According to ωB97M(2)//PBE0-D3(BJ), the gas-phase reaction SiMe3(NC4H8) + H2O → SiMe2(NC4H8)(OH) + CH4 (NC4H8: pyrrolidino) has a heat of reaction at 298 K (ΔH, negative if exothermic) of -111.1 kJ/mol. According to LAK on r²SCAN geometries, the metal with the most spin at an O vacancy (charge +1) in amorphous ternary oxide containing gallium and zinc in a mole ratio of 1 to 1 (remark: not checked against measurements; a learned potential made the glass; the isotropic part lacks core polarization; such forms are almost never the stable ones; some sites may ionize in a larger cell; some sites aren't minima in HSE06) has an isotropic ⁶⁹Ga hyperfine coupling (mean over 27 sites where that is Ga) of 2107 MHz, an isotropic ⁶⁹Ga hyperfine coupling (lowest of 27 sites where that is Ga) of 794 MHz, an isotropic ⁶⁹Ga hyperfine coupling (highest of 27 sites where that is Ga) of 4385 MHz and a scatter (1σ) of the isotropic ⁶⁹Ga hyperfine coupling (over 27 sites where that is Ga) of 937 MHz. At the PW6B95-D3(BJ)//ωB97X-D3(BJ) level, the gas-phase reaction Si(CH3)3(OCH3) + SiH(OSiH3)3 → Si(CH3)3(Si(OSiH3)3) + CH3OH (second reactant: a molecular model of a hydride; surface modeled: silica) (remark: not checked against measurements) shows a H(TS) − H(separated reactants) at 298 K on the singlet (S = 0) surface of 264.0 kJ/mol. According to r²SCAN+rVV10//rev-vdW-DF2, (CH3)3CNH2 adsorbed on Cu(111) (remark: the same calculation in rev-vdW-DF2 missed its lab check on binding energies) has a Gibbs free energy change on adsorption (harmonic) at 200 °C and 10 Pa of 0.17 eV, a Gibbs free energy change on adsorption (harmonic) at 300 °C and 10 Pa of 0.43 eV and a Gibbs free energy change on adsorption (harmonic) at 400 °C and 10 Pa of 0.68 eV. According to transition-state theory on optB88-vdW//r²SCAN+rVV10, HfCl4 adsorbed on a full inhibitor layer of diethyl disulfide (bound by Et2S2 → 2 C2H5S*; 2.7 per nm²), less one molecule per cell, on bare W(110) (1.48 nm² cell) (remark: not checked against measurements; it binds more strongly between the inhibitors; with estimated vibrations) has an Arrhenius activation energy for molecular desorption (250 °C) of 0.60 eV, a decadic logarithm of the molecular desorption rate constant in s⁻¹ at 150 °C of 9.3, a decadic logarithm of the molecular desorption rate constant in s⁻¹ at 250 °C of 10.7 and a decadic logarithm of the molecular desorption rate constant in s⁻¹ at 350 °C of 11.6. According to r²SCAN+rVV10 on rescaled rev-vdW-DF2 geometries, substitutional Ga at a lattice site 0.7 Å below the stepped Mo(321) surface (remark: the same calculation in rev-vdW-DF2 missed its lab check on pure metals) has a ΔE_sub (Ga from GaH₃(g) − 3/2 H₂(g), Mo to Mo(s)) of -2.87 eV and an E_segr from a like site at 4.0 Å depth to this site (negative if exothermic) of -1.21 eV. At the harmonic transition-state theory on rev-vdW-DF2 level, the reaction Nb(CO)2* → Nb(CO)* + CO* on Si-terminated NbSi2(10-12) (remark: this method missed its lab check on barriers; the barrier may be too low, as DFT didn't follow the whole path) shows a log₁₀ of the forward rate constant kf (s⁻¹) at 200 °C of 5.9, a log₁₀ of the forward rate constant kf (s⁻¹) at 300 °C of 7.0 and a log₁₀ of the forward rate constant kf (s⁻¹) at 400 °C of 7.8. According to RPBE//rev-vdW-DF2, the reaction 2 Ru(Me-amd)2(CO)2(g) + 9 SiH2Cl2(g) → Ru2Si3(s) + 6 SiHCl3(g) + 4 CH3NCCH2(g) + 4 HCN(g) + 4 CO(g) + 12 H2(g) (Me-amd: N,N'-dimethylacetamidinate) (remark: this method missed its lab check, putting depositions too far uphill) has an electronic contribution to the reaction energy of 11.66 eV, a Gibbs free energy of reaction at 200 °C and 1 bar partial pressure of each gas of -2.83 eV, a Gibbs free energy of reaction at 300 °C and 1 bar partial pressure of each gas of -5.35 eV and a Gibbs free energy of reaction at 400 °C and 1 bar partial pressure of each gas of -7.88 eV. At the CCSD(T)//ωB97X-D3(BJ) level, the gas-phase EI fragmentation OCH₂CF₃ + e⁻ → [CF₃CHO]⁺ + H + 2e⁻ (parent molecule: 2,2,2-trifluoroethoxyl radical) (remark: not checked against measurements) shows a thermodynamic threshold (T = 0 K) of 12.15 eV. According to DFT-r2SCAN, C on N's site in β-Si3N4 [P63/m] (charge -1, on the N site with 3 Si at 1.73 to 1.74 Å) (remark: such values missed their lab check; the frozen core may make Si's shifts 10 to 20% too large) has an initial-state chemical shift of the Si 2p binding energy with respect to the defect-free host, averaged over 3 atoms located 1.7 Å from the center of the defect of -1.40 eV and a Si 2p EB(defective) − EB(pristine) in the initial-state picture for an atom 3.0 Å from the defect centre of -0.45 eV. At the r²SCAN+rVV10 level, a substrate-free Hf₀.₅Zr₀.₅O₂ film 5 cation layers thick, cut parallel to the (101) plane of the tetragonal P42/nmc crystal (indexed with a = 3.6 Å, b = 3.6 Å, c = 5.2 Å, alternating Hf/Zr layers, coverage of 3 NH₃ per 45 Å² surface cell on each side) (remark: not checked against measurements; it may have no barrier to the lower form; only metastable) shows a surface stress fxx (x along the 7.16 Å cell edge, tensile > 0) of 0.77 N/m, a tension-positive surface stress at right angles to the cell's 7.16 Å side of -1.04 N/m and an unsigned shear surface stress along the cell's 7.16 Å side of 1.20 N/m. According to RPBE//rev-vdW-DF2, an adlayer of C6H6 on Si-terminated Mo3Si(110) (1.35 nm² cell) (remark: not checked against measurements) has a mean energy of adsorption per adsorbed species at 0.7 nm⁻² (more negative = stronger binding, zero = unbound) of 0.25 eV, a mean energy of adsorption per adsorbed species at 1.5 nm⁻² (more negative = stronger binding, zero = unbound) of 0.25 eV, a mean energy of adsorption per adsorbed species at 2.2 nm⁻² (more negative = stronger binding, zero = unbound) of 0.29 eV and a mean energy of adsorption per adsorbed species at 3.0 nm⁻² (more negative = stronger binding, zero = unbound) of 0.29 eV. At the DFT-PBEsol level, CoSi₂ (cobalt disilicide) [Fm3̄m, cubic] (CaF2 prototype, tensile axis ∥ [110], all other σij = 0) shows a tensile stress (true) at 1% extension of 2.16 GPa, a tensile stress (true) at 2.5% extension of 5.62 GPa, a tensile stress (true) at 5% extension of 11.6 GPa, a tensile stress (true) at 7.5% extension of 17.1 GPa, a tensile stress (true) at 10% extension of 22.1 GPa and a tensile stress (true) at 12.5% extension of 26.0 GPa. At the r²SCAN+rVV10 level, polar orthorhombic (Pca21) ZrO2 with Ce on 12.5% of the cation sites, with the dopants filling adjacent cation planes in turn, normal to the polar phase's c axis (stress-free, Zr28Ce4O64 cell, lowest unconstrained path found for polarization reversal in 32 formula units) shows a volume per cation site at the transition state of 34.82 Å³ and a theoretical band gap Eg (at the transition state) of 2.43 eV. At the RPBE//r²SCAN+rVV10 level, the reaction Hf* + 4 F* + 2 CH3COOH(g) → Hf vacancy + HfF2(CH3COO)2(g) + 2 HF(g) at a top Hf atom (originally bonded to 6 F) on (100) facet of HfF₄ (periodic surface cell, 1.52 nm² in area) (remark: r2SCAN+rVV10 missed its lab check on which materials etch) shows an overall reaction energy per atom removed of 1.40 eV. At the r²SCAN+rVV10 level, one Fe atom on free-standing monolayer 1T-PtS2 with two S vacancies, one in each face and as close as they can be (remark: this method missed its lab check; the empty opening is metastable; a lower state that displaces an atom of the sheet isn't counted) shows an E_bind at the most favourable binding site, free-atom reference, positive when bound of 4.59 eV, a relative energy of the deepest site (zero: Fe atom in its bulk) of 0.30 eV and an energy of the lowest-energy site referenced to the adatom on the pristine sheet of -2.19 eV. According to DFT-r2SCAN, NiSi (nickel monosilicide) [Pnma, orthorhombic] has a bulk density of states at the Fermi energy of 0.248 states/(eV atom). According to PBE0-D3(BJ) on r²SCAN+rVV10 geometries, one CO2 molecule in a-C:H with a hydrogen content of 36 at.% (simulation cell C₉₆H₅₄) (one cell's permeation bottleneck, inside a ring of 17 C, center 1.46 Å from the nearest original glass atom position, tightest contact 1.98 Å from O to H) (remark: not checked against measurements; the glass is a bond-switching model; for the intact gas, which may also react with the glass) has an ETS − E_gas for permeation (TS: highest point of the easiest path through the glass, gas: free-gas reference state) of 1.90 eV and a migration energy Em (deepest site to the peak of the lowest-barrier path across the glass) of 2.06 eV. At the rev-vdW-DF2 level, the reaction CH3CH2CH2* → CH3CH2CH* + H* on Si-terminated TaSi2(10-12) (remark: not checked against measurements) shows an energy of reaction with all species adsorbed separately of 0.18 eV. According to DFT-HSE06, the C–H complex (C_Si–Hᵢ) in 4H-silicon carbide [P6₃mc, hexagonal] (minimum-energy configuration at every charge state) (remark: not checked against measurements) has a lowest principal elastic dipole moment at charge -1 and EF = Ev (positive sign: defect expands the lattice) of -8.8 eV, an elastic dipole P_mid (intermediate eigenvalue, positive for outward expansion of the crystal), charge -1, EF = VBM of -8.4 eV and a largest principal value of the elastic dipole tensor in charge state -1 with the Fermi level at the VBM (positive for lattice expansion) of 12.3 eV. According to LC-ωPBE-D3(BJ)/SMD//B3LYP-D4, Si-Si scission by OH⁻(aq) (Si model cluster: Si(SiH₃)₂(OH)-SiH₃) (1 further explicit water, etchant at 1 mol/L, associative path) (remark: this method missed its lab check; the change with temperature is unreliable; with so few waters the separated reactants lie too high, so the etchant seems too reactive) has a log10 of the Eyring rate constant per bond (s⁻¹) at 80 °C and 1 M etchant of 3.8. At the optB88-vdW//rev-vdW-DF2 level, an adlayer of NH3 on Rh(111) (1.01 nm² cell) (remark: at best metastable in rev-vdW-DF2) shows a mean energy of adsorption per adsorbed species at 7.9 nm⁻² (more negative = stronger binding, zero = unbound) of -0.53 eV. According to transition-state theory on RPBE, a single Ir adatom on 2 ML pseudomorphic Cu/Ir(111) (remark: not checked against measurements; the adatom is metastable, as it's lower once it enters or rearranges the surface; it's partly embedded in the top layer; the added element's arrangement is assumed; the prefactor is assumed, and may be tenfold off) has a per-path rate constant for adatom exchange with a surface atom at 25 °C of 9.7e+10 s⁻¹ and a per-path rate constant for adatom exchange with a surface atom at 100 °C of 2.8e+11 s⁻¹. According to RPBE + dilute-defect thermodynamics, a vacant La site (Va_La) in Al₂La [Fd3̄m, cubic] (remark: not checked against measurements) has an effective E_f of the defect in stoichiometric material at low T of 1.28 eV. According to RPBE-D3//r²SCAN+rVV10, GaEt3 adsorbed on fluorinated monoclinic HfO2(001), with 7.6 bridging F per nm² (molecular adsorbate, areal density 0.95 nm⁻²) (remark: not checked against measurements; one of several forms of this termination; the surface is metastable, as it has a lower form) has a binding energy to the surface (negative if bound) of -0.90 eV. According to r²SCAN+rVV10, the reaction Ru(dmbd)(CO)3 → C9H9O3Ru* + H* (dissociative adsorption; dmbd = 2,3-dimethylbutadiene) on clean Ru(0001) (slab model with a 1.01 nm² lateral cell) has a q_Bader of the reacting Ru atom at the TS of 0.07 e, a q_Bader of the reacting C atom at the TS of -0.15 e and a q_Bader of the reacting H atom at the TS of -0.06 e. According to PBE0-D3(BJ)//ωB97X-D3(BJ), gaseous MoCl2(PMe3)2 (name: dichlorobis(trimethylphosphine)molybdenum) (remark: the singlet is spin-contaminated, so the true gap may differ much; a ground state's spin is unsure) has an E(singlet) − E(quintet) of 0.31 eV. According to optB88-vdW//rev-vdW-DF2, CH₃I(ads) on TiSi(210) (Si-term., b < c < a) (remark: the same calculation in rev-vdW-DF2 missed its lab check) has a ΔE_ads (negative for stable adsorption) of -0.96 eV and a formation energy (gas-phase references: CH₄, HI, H₂) of -0.33 eV. According to ωB97M-V//r²SCAN+rVV10, MoO2Cl2 adsorbed on a full inhibitor layer of methanesulfonic acid (bound by MeSO3H + OH* → CH3SO3* + H2O; 3.4 per nm²), less one molecule per cell, on a-SiO₂ with an OH site density of 4.1 sites/nm² (1.45 nm² of surface per supercell) (remark: not checked against measurements; one patch of a glass that a learned potential made; the slab has a lower form) has a molecular adsorption energy (negative if bound) of -0.74 eV. At the ωB97M-V//ωB97X-D3(BJ) level, the gas-phase dissociation FeS2⁺ (rearranged) → FeS + S⁺ (remark: not checked against measurements; spin-contaminated) shows a dissociation energy at 0 K of 6.26 eV. At the transition-state theory on rev-vdW-DF2//r²SCAN+rVV10 level, the reaction O-H* + butanal → O-(butanal·H)* on hydroxylated monoclinic ZrO₂ (1̄11) surface with a bridging OH density of 4.5 nm⁻² (10 Pa gas pressure, 1.33 nm² cell) (remark: this method missed its lab check on sticking probabilities; includes a rearrangement of the surface; the product can fall back, so it assumes a further step that takes 1 s) shows a lg(r_net / s⁻¹) per site, competing pathways excluded, T = 150 °C of -10.6, a lg(r_net / s⁻¹) per site, competing pathways excluded, T = 250 °C of -11.4, a lg(r_net / s⁻¹) per site, competing pathways excluded, T = 350 °C of -12.0 and a lg(r_net / s⁻¹) per site, competing pathways excluded, T = 450 °C of -12.4. At the PBE0-D4//rev-vdW-DF2 level, solid Zn2(C5Me5)2 (P1̄ phase, molecular solid, 2 formula units in each primitive cell) (remark: the same calculation in rev-vdW-DF2 missed its lab check on differences between like compounds; melting and decomposition are ignored; this method overstates metal-organics' vapor pressures, on average over tenfold; a very soft mode may overstate the entropy and pressure) shows a log10 of the 25 °C saturation vapor pressure in Pa of -1.3, a log10 of the 100 °C saturation vapor pressure in Pa of 2.7, a log10 of the 150 °C saturation vapor pressure in Pa of 4.5, a log10 of the 200 °C saturation vapor pressure in Pa of 5.9 and a sublimation temperature at 1 Torr vapor pressure of 361 K.